DFT results

Task: estimate the r²SCAN+rVV10 result for HfSnSe₄ in P2/m.
Answer: area-normalized exfoliation energy 17.5 meV/Å^2, layer exfoliation energy (ΔE_exf) 73 meV atom⁻¹, monolayer DOS at EF 0.10 per eV per atom, VB–CB overlap (monolayer) 0.05 eV and single-layer work function Φ 6.14 eV

Task: estimate the r²SCAN+rVV10 result for LaYGeCl₂ in P3m1.
Answer: area-normalized exfoliation energy 14.1 meV/Å^2, layer exfoliation energy (ΔE_exf) 44 meV atom⁻¹, vacuum level difference between the two sides of the monolayer 0.16 eV and monolayer thickness excluding van der Waals radii 6.48 Å

Q: What does r²SCAN+rVV10 give for Zr2TaSe6 in C2/m?
A: The area-normalized exfoliation energy is 18.8 meV/Å^2, the layer exfoliation energy (ΔE_exf) is 73 meV atom⁻¹, the exfoliation energy from a more stable stacking is 21.1 meV/Å^2, the monolayer DOS at EF is 0.31 per eV per atom and the single-layer work function Φ is 5.08 eV.

Q: What does r²SCAN+rVV10 give for FeRhSe₂ in P4̄m2?
A: The area-normalized exfoliation energy is 27.0 meV/Å^2, the layer exfoliation energy (ΔE_exf) is 95 meV atom⁻¹, the monolayer DOS at EF is 0.27 per eV per atom, the vacuum level difference between the two sides of the monolayer is 0.22 eV and the monolayer thickness excluding van der Waals radii is 3.17 Å.

Task: estimate the r²SCAN+rVV10 result for InSe₃ in P1.
Answer: area-normalized exfoliation energy 17.9 meV/Å^2, layer exfoliation energy (ΔE_exf) 80 meV atom⁻¹, vacuum level difference between the two sides of the monolayer 0.41 eV, monolayer thickness excluding van der Waals radii 3.82 Å and basal spacing of the crystal 6.44 Å

Task: estimate the r²SCAN+rVV10 result for RuOF₂ in Pca2₁.
Answer: area-normalized exfoliation energy 18.3 meV/Å^2, layer exfoliation energy (ΔE_exf) 28 meV atom⁻¹, exfoliation energy from a more stable stacking 18.8 meV/Å^2 and ionization potential (IP) of the isolated layer 8.51 eV

Q: What does r²SCAN+rVV10 give for CuMnP₂Se₆ in C2?
A: The area-normalized exfoliation energy is 17.4 meV/Å^2, the layer exfoliation energy (ΔE_exf) is 59 meV atom⁻¹, the monolayer DOS at EF is 0.18 per eV per atom and the VB–CB overlap (monolayer) is 0.04 eV.

Task: estimate the r²SCAN+rVV10 result for lead selenide in Cmcm.
Answer: area-normalized exfoliation energy 28.9 meV/Å^2, layer exfoliation energy (ΔE_exf) 137 meV atom⁻¹, ionization potential (IP) of the isolated layer 4.60 eV and single-layer electron affinity 2.95 eV

Q: What does r²SCAN+rVV10 give for titanium tetrafluoride in I4/mmm?
A: The area-normalized exfoliation energy is 26.6 meV/Å^2, the layer exfoliation energy (ΔE_exf) is 80 meV atom⁻¹, the ionization potential (IP) of the isolated layer is 11.38 eV and the single-layer electron affinity is 7.58 eV.

Task: estimate the r²SCAN+rVV10 result for EuSb2F12 in C2.
Answer: area-normalized exfoliation energy 13.6 meV/Å^2, layer exfoliation energy (ΔE_exf) 21 meV atom⁻¹ and ionization potential (IP) of the isolated layer 5.38 eV

Task: estimate the r²SCAN+rVV10 result for PdGeO₄ in C2/m.
Answer: area-normalized exfoliation energy 23.0 meV/Å^2, layer exfoliation energy (ΔE_exf) 58 meV atom⁻¹, ionization potential (IP) of the isolated layer 8.43 eV and single-layer electron affinity 6.57 eV

Task: estimate the r²SCAN+rVV10 result for yttrium monochloride in R3̄m.
Answer: area-normalized exfoliation energy 13.7 meV/Å^2, layer exfoliation energy (ΔE_exf) 41 meV atom⁻¹, monolayer DOS at EF 0.61 per eV per atom, single-layer work function Φ 3.93 eV and M_tot (monolayer) 0.86 μB per formula unit

Q: What does r²SCAN+rVV10 give for AuScTe2 in P21/c?
A: The area-normalized exfoliation energy is 17.9 meV/Å^2, the layer exfoliation energy (ΔE_exf) is 69 meV atom⁻¹, the ionization potential (IP) of the isolated layer is 5.31 eV and the single-layer electron affinity is 4.42 eV.

Task: estimate the r²SCAN+rVV10 result for C₈H₆CdClN₃O₃S in P2₁.
Answer: area-normalized exfoliation energy 29.9 meV/Å^2, layer exfoliation energy (ΔE_exf) 57 meV atom⁻¹, ionization potential (IP) of the isolated layer 6.85 eV, single-layer electron affinity 3.18 eV and monolayer thickness excluding van der Waals radii 8.17 Å

Task: estimate the r²SCAN+rVV10 result for SrZnAsI in R3̄m.
Answer: area-normalized exfoliation energy 12.5 meV/Å^2, layer exfoliation energy (ΔE_exf) 25 meV atom⁻¹, exfoliation energy from a more stable stacking 12.9 meV/Å^2 and ionization potential (IP) of the isolated layer 5.73 eV

Q: What does r²SCAN+rVV10 give for BaCa₃Pd in I4mm?
A: The area-normalized exfoliation energy is 67.2 meV/Å^2, the layer exfoliation energy (ΔE_exf) is 449 meV atom⁻¹, the monolayer DOS at EF is 0.56 per eV per atom, the vacuum level difference between the two sides of the monolayer is 0.31 eV and the monolayer thickness excluding van der Waals radii is 5.83 Å.

Task: estimate the r²SCAN+rVV10 result for In₂TeSe₂ in C2/m.
Answer: area-normalized exfoliation energy 16.6 meV/Å^2, layer exfoliation energy (ΔE_exf) 47 meV atom⁻¹ and ionization potential (IP) of the isolated layer 5.57 eV

Task: estimate the r²SCAN+rVV10 result for sodium tetrahydroxyborate in P2₁/c.
Answer: area-normalized exfoliation energy 35.3 meV/Å^2, layer exfoliation energy (ΔE_exf) 58 meV atom⁻¹, ionization potential (IP) of the isolated layer 6.34 eV, single-layer electron affinity 0.80 eV and monolayer thickness excluding van der Waals radii 5.17 Å

Task: estimate the r²SCAN+rVV10 result for Li2B2O4(OH)4 in P21/c.
Answer: area-normalized exfoliation energy 38.2 meV/Å^2, layer exfoliation energy (ΔE_exf) 46 meV atom⁻¹, ionization potential (IP) of the isolated layer 6.38 eV, single-layer electron affinity 1.83 eV and monolayer thickness excluding van der Waals radii 5.41 Å

Task: estimate the r²SCAN+rVV10 result for Pd₂IrTe₆ in P3̄1m.
Answer: area-normalized exfoliation energy 41.4 meV/Å^2, layer exfoliation energy (ΔE_exf) 193 meV atom⁻¹, monolayer DOS at EF 0.31 per eV per atom, single-layer work function Φ 5.04 eV and monolayer thickness excluding van der Waals radii 2.91 Å

Task: estimate the r²SCAN+rVV10 result for Zn2(TeO3)Cl2 in Pccn.
Answer: area-normalized exfoliation energy 20.0 meV/Å^2, layer exfoliation energy (ΔE_exf) 49 meV atom⁻¹, ionization potential (IP) of the isolated layer 7.46 eV and single-layer electron affinity 3.46 eV

Q: What does r²SCAN+rVV10 give for MnInSn₂Se₅ in Cmc2₁?
A: The area-normalized exfoliation energy is 32.6 meV/Å^2, the layer exfoliation energy (ΔE_exf) is 90 meV atom⁻¹ and the exfoliation energy of the unrelaxed monolayer is 48.6 meV/Å^2.

Task: estimate the r²SCAN+rVV10 result for CaInI₄ in C2/m.
Answer: area-normalized exfoliation energy 11.8 meV/Å^2, layer exfoliation energy (ΔE_exf) 66 meV atom⁻¹, exfoliation energy from a more stable stacking 12.3 meV/Å^2, monolayer DOS at EF 0.67 per eV per atom and single-layer work function Φ 5.02 eV

Q: What does r²SCAN+rVV10 give for NiPt3Te8 in C2/m?
A: The area-normalized exfoliation energy is 30.0 meV/Å^2, the layer exfoliation energy (ΔE_exf) is 139 meV atom⁻¹ and the ionization potential (IP) of the isolated layer is 4.76 eV.

Task: estimate the r²SCAN+rVV10 result for Bi₃TeBr₇ in P3m1.
Answer: area-normalized exfoliation energy 11.6 meV/Å^2, layer exfoliation energy (ΔE_exf) 63 meV atom⁻¹ and vacuum level difference between the two sides of the monolayer 0.28 eV

Task: estimate the r²SCAN+rVV10 result for NpO₂Br in P2₁/m.
Answer: area-normalized exfoliation energy 14.5 meV/Å^2, layer exfoliation energy (ΔE_exf) 29 meV atom⁻¹, ionization potential (IP) of the isolated layer 7.32 eV and single-layer electron affinity 6.30 eV

Task: estimate the r²SCAN+rVV10 result for ordered ZrSe₀.₅S₁.₅ in Pmn2₁.
Answer: area-normalized exfoliation energy 16.8 meV/Å^2, layer exfoliation energy (ΔE_exf) 67 meV atom⁻¹, vacuum level difference between the two sides of the monolayer 0.03 eV and monolayer thickness excluding van der Waals radii 3.05 Å

Q: What does r²SCAN+rVV10 give for Tl₂GeTeO₆ in R3?
A: The area-normalized exfoliation energy is 16.2 meV/Å^2, the layer exfoliation energy (ΔE_exf) is 36 meV atom⁻¹ and the ionization potential (IP) of the isolated layer is 5.97 eV.

Task: estimate the r²SCAN+rVV10 result for La₂CoC in Immm.
Answer: area-normalized exfoliation energy 74.3 meV/Å^2, layer exfoliation energy (ΔE_exf) 253 meV atom⁻¹, monolayer DOS at EF 0.64 per eV per atom, single-layer work function Φ 3.09 eV and M_tot (monolayer) 1.35 μB per formula unit

Task: estimate the r²SCAN+rVV10 result for AgC₃N₂H₆S in P1̄.
Answer: area-normalized exfoliation energy 18.6 meV/Å^2, layer exfoliation energy (ΔE_exf) 29 meV atom⁻¹, ionization potential (IP) of the isolated layer 4.98 eV and single-layer electron affinity 1.51 eV

Q: What does r²SCAN+rVV10 give for Sb₂TeSe₂ in R3m?
A: The area-normalized exfoliation energy is 20.6 meV/Å^2, the layer exfoliation energy (ΔE_exf) is 60 meV atom⁻¹, the vacuum level difference between the two sides of the monolayer is 0.55 eV and the monolayer thickness excluding van der Waals radii is 6.96 Å.

Q: What does r²SCAN+U+rVV10 give for CaMn₃Cl₈ in R3̄m?
A: The area-normalized exfoliation energy is 11.6 meV/Å^2, the layer exfoliation energy (ΔE_exf) is 48 meV atom⁻¹, the ionization potential (IP) of the isolated layer is 7.44 eV and the single-layer electron affinity is 3.29 eV.